harmonic transition-state theory on rev-vdW-DF2 gives Al(CH3)Br(ads) → AlBr(ads) + CH3(ads) on Mo(111) (remark: this method missed its lab check on barriers) a 200 °C forward rate constant, log10(k/s⁻¹) of 9.2, a 300 °C forward rate constant, log10(k/s⁻¹) of 10.0, a 400 °C forward rate constant, log10(k/s⁻¹) of 10.5 and a log10(k_rev/s⁻¹) at 300 °C, per site at unit coverages of 9.2.